Simulation summary

NiAs-type PtSn
functional: DFT-PBEsol
remark: doubtful
cell length c: 5.441 Å
measured: a = 4.103, c = 5.428 Å (NiAs type)

InAlO3 [R32], +1% biaxial strain in the (10-10) plane
functional: DFT-PBEsol
cell length c: 13.73 Å
crystallographic density Dx: 5.907 g/cm³
mean nearest-neighbour distance: 1.973 Å
shortest In–neighbor distance in the first coordination shell: 2.073 Å
longest In–X distance (X = first-shell neighbor): 2.303 Å
relative change in the (101̄0) interplanar spacing: -0.807 %